Calculated properties

## Sr2YAgSe4 [No. 10], at 8 gigapascals
GGA-PBEsol results
average volume per atom: 23.4 Å³/atom